Computed values

Pd3PtTe8 (space group P-3m1), In_Pd center (site 2 of 2), 1 in 9 by r2SCAN meta-GGA -> electronic density of states near the Fermi level (within about 0.4 eV) 0.410 states/eV per atom
AsAuC2Mn4 (space group P-6m2), Fe_Mn center (site 1 of 2), 1 in 16 by DFT (PBEsol) -> electronic density of states near the Fermi level (within about 0.4 eV) 0.575 states/eV per atom, spin polarisation of the electronic states near the Fermi level -26.72 %, total magnetization of the cell 31.41 μB, max. atomic spin moment ms 2.227 μB
B2W3 (space group P4/mbm), Ga_B center, 1 in 12 by HSE06 hybrid DFT -> electronic density of states near the Fermi level (within about 0.4 eV) 0.362 states/eV per atom
Fe3Ni (space group P2/m), Co_Fe center (8-fold site), 4.17% Co by DFT (PBEsol) -> electronic density of states near the Fermi level (within about 0.4 eV) 1.036 states/eV per atom, spin polarisation of the electronic states near the Fermi level -29.82 %, total magnetization of the cell 64.41 μB, max. atomic spin moment ms 2.544 μB
AuCuMg4 (space group I422), Mn_Cu center, 1 in 4 by HSE12 -> electronic density of states near the Fermi level (within about 0.4 eV) 0.311 states/eV per atom, spin polarisation of the electronic states near the Fermi level -5.23 %, max. atomic spin moment ms 4.447 μB
La2Pt2Pd4B (space group I4/mmm) by HSE06 hybrid DFT -> electronic density of states near the Fermi level (within about 0.4 eV) 0.279 states/eV per atom
ordered In0.5Al2.5N2P (space group Cm), O_i^{×} center, 36-atom cell by r2SCAN meta-GGA -> electronic density of states near the Fermi level (within about 0.4 eV) 0.084 states/eV per atom
YNiIn (space group P31m), Sc substituting for Y, 1 in 9 by r²SCAN+SOC -> electronic density of states near the Fermi level (within about 0.4 eV) 0.679 states/eV per atom
PbSc (space group Pnma) by MS-B86bl -> electronic density of states near the Fermi level (within about 0.4 eV) 0.651 states/eV per atom
ordered NbMoS1.5Se2.5 (space group Cm) by rVV10 -> electronic density of states near the Fermi level (within about 0.4 eV) 0.412 states/eV per atom
Hf4AlC3 (space group P63/mmc), neutral H interstitial, 48-atom cell by r2SCAN meta-GGA -> electronic density of states near the Fermi level (within about 0.4 eV) 0.189 states/eV per atom
AuInSb (space group F-43m) by r²SCAN+D3(BJ)-ATM+SOC -> electronic density of states near the Fermi level (within about 0.4 eV) 0.500 states/eV per atom
CaPd12Sn3 (space group P4/mmm), Au_Pd center (site 2 of 5), 8.33% Au by HSE06 hybrid DFT -> electronic density of states near the Fermi level (within about 0.4 eV) 0.186 states/eV per atom
FeIr8Ru2 (space group Cm) by r2SCAN meta-GGA (remark: not the ground state) -> electronic density of states near the Fermi level (within about 0.4 eV) 0.870 states/eV per atom, spin polarisation of the electronic states near the Fermi level 0.28 %, max. atomic spin moment ms 3.056 μB
Ca2Co4Ga5Ge (space group Cm), middle pair by DFT (PBEsol) -> electronic density of states near the Fermi level (within about 0.4 eV) 0.637 states/eV per atom, pair binding energy (negative = bound) -0.158 eV
Hf4InSn (space group P4/mcc), Nb_Hf center, 1 in 16 by HSE06 hybrid DFT -> electronic density of states near the Fermi level (within about 0.4 eV) 0.453 states/eV per atom